Computed values

a near-interfacial V_O center in the Al2O3 (amorphous)/β-Ga2O3(-201) stack (1.1 Å into the amorphous Al2O3 from interface 1, at a site bonded to 3 Al) was studied in r2SCAN (remark: one site in one model; not converged with the cell's size; a lower structure may be missing; the same calculation in HSE06 missed its lab check), where its ε(+2/0) − E_VBM(β-Ga2O3) equals 2.70 eV. H_i near the interface between amorphous SiO2 and β-Ga2O3(-201) (1.6 Å into the amorphous SiO2 from interface 2, bonded to 1 O at charge +1, bonded to 1 Ga at charge -1) was studied in TASK (remark: one site in one model; a metastable level in HSE06; the H stays a proton, with its electrons on the stack's own atoms; the same calculation in HSE06 missed its lab check), where its ε(0/-1) − E_VBM(β-Ga2O3) equals 0.80 eV.